DFT results

When the band of the O-H stretch of hydrogen-bonded OH bonded to Si (the higher in wavenumber of 2 such; one mode per cell) at the reacting site before the step O-H* + SiMe3(NEt2) → O-SiMe2(NEt2)* + CH4 on a-SiO2 with 4.1 surface OH sites per nm² (cell area 1.5 nm²) is calculated with DFT (PBEsol) (remark: one small patch, and a learned potential made the glass), the average length of the bonds undergoing the stretching vibration is 0.991 Å.
We ran rev-vdW-DF2 on the band of the symmetric N-H stretch of weakly hydrogen-bonded NH2 bonded to Si (one mode per cell) at the reacting site after the step N-H* + Hf(NEtMe)4 → N-Hf(NEtMe)3* + HNEtMe on β-Si3N4(0001) covered with NH2 (6.0 nm⁻²) and NH (6.0 nm⁻²) (cell area 1.5 nm²) (remark: the product may have lower forms) and found that its average length of the bonds undergoing the stretching vibration is 1.021 Å.